Computed values

* amorphous In-Ga oxide (In:Ga = 1:1), O atom (bonded to 1 In and 2 Ga at 1.85 to 2.11 Å), defect-free, quenched sample 2: r²SCAN (remark: such values missed their lab check; a learned potential made the glass) nuclear quadrupole coupling constant C_Q of ¹⁷O 4.85 MHz, η_Q 0.52
* amorphous phase of In-Ga-Zn-O with 2:1:1 cation stoichiometry, O atom (bonded to 2 In and 2 Ga at 1.99 to 2.21 Å), melt-quench model no. 4, without defects: HSE06 on r²SCAN geometries (remark: such values missed their lab check; a learned potential made the glass) nuclear quadrupole coupling constant C_Q of ¹⁷O -1.45 MHz
* amorphous InGaZnO4 cooled from the melt at 3 K/ps, O atom (bonded to 1 In and 3 Zn; 3.44 Å from the defect) at interstitial H (charge -1; as a hydroxyl; nearest metals Ga at 2.4 Å, In at 2.4 Å, Zn at 2.4 Å, In at 2.7 Å and Ga at 3.4 Å): LAK on r²SCAN geometries (remark: such values missed their lab check; a learned potential made the glass; metals trap two of the electrons, and in HSE06 such forms are almost never as stable as charge +1; includes a lasting rearrangement of the glass) nuclear quadrupole coupling constant C_Q of ¹⁷O 2.14 MHz
* amorphous phase of In-Ga-Zn-O with 4:2:3 cation stoichiometry, O atom (bonded to 2 In and 1 Ga; 2.82 Å from the defect) at an O vacancy holding one H (charge +1; as H on metal; the missing O was bonded to 3 In; nearest metals In at 2.0 Å, In at 2.5 Å, Zn at 2.8 Å, In at 2.9 Å and In at 3.3 Å): HSE06 on r²SCAN geometries (remark: such values missed their lab check; a learned potential made the glass) nuclear quadrupole coupling constant C_Q of ¹⁷O 5.03 MHz
* amorphous phase of In-Ga-Zn-O with 3:1:1 cation stoichiometry, O atom (bonded to 3 In and 1 Ga; 3.56 Å from the defect) at interstitial H (charge -1; as a hydroxyl; nearest metals In at 2.7 Å, In at 2.7 Å, In at 3.0 Å, In at 3.3 Å and In at 3.5 Å): HSE06 on r²SCAN geometries (remark: such values missed their lab check; a learned potential made the glass; it may ionize in a larger cell; metals trap two of the electrons, and in HSE06 such forms are almost never as stable as charge +1) nuclear quadrupole coupling constant C_Q of ¹⁷O -2.57 MHz
* amorphous phase of In-Ga-Zn-O with 3:1:2 cation stoichiometry, O atom (bonded to 2 In and 1 Zn; 3.96 Å from the defect) at an O vacancy holding one H (charge +1; as H on metal; the missing O was bonded to 2 In and 2 Zn; nearest metals Zn at 1.9 Å, In at 2.1 Å, In at 2.9 Å, Zn at 3.1 Å and Ga at 3.1 Å): HSE06 on r²SCAN geometries (remark: such values missed their lab check; a learned potential made the glass) nuclear quadrupole coupling constant C_Q of ¹⁷O 4.57 MHz
* amorphous In-Ga-Zn oxide (In:Ga:Zn = 2:1:3), O atom (bonded to 1 In and 3 Zn; 2.84 Å from the defect) at an O vacancy holding one H (charge -1; as H on metal; the missing O was bonded to 2 In and 1 Zn; nearest metals Zn at 1.8 Å, In at 2.1 Å, In at 2.3 Å, In at 3.3 Å and In at 3.4 Å): LAK on r²SCAN geometries (remark: such values missed their lab check; a learned potential made the glass; metals trap two of the electrons, and in HSE06 such forms are almost never as stable as charge +1; includes a lasting rearrangement of the glass) nuclear quadrupole coupling constant C_Q of ¹⁷O -2.00 MHz
* am-Ga2O3, O atom (bonded to 3 Ga; 2.21 Å from the defect) at an O vacancy (charge 0; the missing O was bonded to 3 Ga; nearest metals Ga at 1.4 Å, Ga at 1.5 Å, Ga at 2.3 Å, Ga at 3.2 Å and Ga at 3.6 Å): r²SCAN (remark: such values missed their lab check; a learned potential made the glass) nuclear quadrupole coupling constant C_Q of ¹⁷O 4.61 MHz, η_Q 0.14
* amorphous ternary oxide containing indium and zinc in a mole ratio of 5 to 1, O atom (bonded to 3 In and 1 Zn; 2.80 Å from the defect) at an O vacancy holding one H (charge +1; as H on metal; the missing O was bonded to 1 In and 2 Zn; nearest metals In at 1.8 Å, Zn at 2.1 Å, Zn at 2.7 Å, In at 3.6 Å and In at 3.6 Å): HSE06 on r²SCAN geometries (remark: such values missed their lab check; a learned potential made the glass) nuclear quadrupole coupling constant C_Q of ¹⁷O -1.88 MHz
* amorphous phase of In-Ga-Zn-O with 2:1:2 cation stoichiometry, O atom (bonded to 2 In and 2 Zn; 2.72 Å from the defect) at an O vacancy (charge +2; the missing O was bonded to 2 In, 1 Ga and 1 Zn; nearest metals Ga at 2.1 Å, Zn at 2.4 Å, In at 2.4 Å, In at 2.6 Å and Ga at 3.2 Å): HSE06 on r²SCAN geometries (remark: such values missed their lab check; a learned potential made the glass) nuclear quadrupole coupling constant C_Q of ¹⁷O -2.38 MHz
* amorphous In-Ga-Zn oxide (In:Ga:Zn = 10:1:1), O atom (bonded to 2 In and 1 Ga; 3.00 Å from the defect) at an O vacancy (charge +2; the missing O was bonded to 3 In; nearest metals In at 1.9 Å, In at 2.2 Å, In at 2.6 Å, In at 3.5 Å and In at 3.7 Å): LAK on r²SCAN geometries (remark: such values missed their lab check; a learned potential made the glass; the structure isn't a minimum in HSE06; includes a lasting rearrangement of the glass) nuclear quadrupole coupling constant C_Q of ¹⁷O 5.62 MHz
* amorphous phase of In-Ga-Zn-O with 1:4:1 cation stoichiometry, O atom (neighbours Ga at 1.83 Å (which has 5 O), Ga at 1.90 Å (3 O), Ga at 1.92 Å (5 O); 2.64 Å from the defect) at an O vacancy holding one H (charge -1; as H on metal; the missing O was bonded to 1 In and 2 Ga; nearest metals Ga at 1.4 Å, In at 1.9 Å, Ga at 2.1 Å, In at 3.4 Å and Ga at 3.5 Å): LAK on r²SCAN geometries (remark: such values missed their lab check; a learned potential made the glass; metals trap two of the electrons, and in HSE06 such forms are almost never as stable as charge +1) nuclear quadrupole coupling constant C_Q of ¹⁷O 4.98 MHz, η_Q 0.30
* amorphous phase of In-Ga-Zn-O with 4:1:1 cation stoichiometry, O atom (bonded to 3 In at 2.08 to 2.17 Å), melt-quench model no. 2, without defects: r²SCAN with semicore states (remark: such values missed their lab check; a learned potential made the glass) nuclear quadrupole coupling constant C_Q of ¹⁷O 3.32 MHz
* amorphous ternary oxide containing gallium and zinc in a mole ratio of 1 to 1, O atom (bonded to 1 Ga and 3 Zn; 3.82 Å from the defect) at an O vacancy holding one H (charge -1; as H on metal; the missing O was bonded to 2 Ga and 2 Zn; nearest metals Ga at 1.5 Å, Ga at 1.6 Å, Zn at 1.9 Å, Zn at 2.4 Å and Zn at 2.9 Å): LAK on r²SCAN geometries (remark: such values missed their lab check; a learned potential made the glass; metals trap two of the electrons, and in HSE06 such forms are almost never as stable as charge +1) nuclear quadrupole coupling constant C_Q of ¹⁷O -3.60 MHz
* amorphous phase of In-Ga-Zn-O with 5:1:6 cation stoichiometry, O atom (bonded to 2 In, 1 Ga and 1 Zn; 2.55 Å from the defect) at an O vacancy (charge +2; the missing O was bonded to 3 In and 1 Zn; nearest metals In at 2.4 Å, In at 2.5 Å, Zn at 2.7 Å, In at 2.9 Å and Zn at 3.1 Å): LAK on r²SCAN geometries (remark: such values missed their lab check; a learned potential made the glass) nuclear quadrupole coupling constant C_Q of ¹⁷O -2.29 MHz
* amorphous In-Ga-Zn oxide (In:Ga:Zn = 1:3:6), O atom (bonded to 1 In, 1 Ga and 1 Zn; 2.93 Å from the defect) at an O vacancy holding one H (charge +1; as H on metal; the missing O was bonded to 2 Ga and 2 Zn; nearest metals Ga at 1.9 Å, Zn at 2.1 Å, Zn at 2.5 Å, Ga at 3.0 Å and Zn at 3.1 Å): r²SCAN (remark: such values missed their lab check; a learned potential made the glass) nuclear quadrupole coupling constant C_Q of ¹⁷O 4.59 MHz, η_Q 0.84
* amorphous phase of In-Ga-Zn-O with 1:1:2 cation stoichiometry, O atom (bonded to 2 In and 2 Zn; 2.75 Å from the defect) at an O vacancy holding one H (charge +1; as H on metal; the missing O was bonded to 1 In and 2 Zn; nearest metals Zn at 1.8 Å, Zn at 1.9 Å, In at 2.8 Å, Zn at 2.8 Å and Zn at 3.3 Å): HSE06 on r²SCAN geometries (remark: such values missed their lab check; a learned potential made the glass; the sign means little, as η is near 1) nuclear quadrupole coupling constant C_Q of ¹⁷O -2.91 MHz
* amorphous phase of In-Ga-Zn-O with 2:2:1 cation stoichiometry, O atom (bonded to 2 In, 1 Ga and 1 Zn; 2.45 Å from the defect) at interstitial H (charge -1; as H on metal; nearest metals Ga at 1.8 Å, In at 2.0 Å, In at 2.7 Å, In at 3.0 Å and Ga at 3.0 Å): HSE06 on r²SCAN geometries (remark: such values missed their lab check; a learned potential made the glass; usually not the lowest form at this charge; the sign means little, as η is near 1) nuclear quadrupole coupling constant C_Q of ¹⁷O -1.69 MHz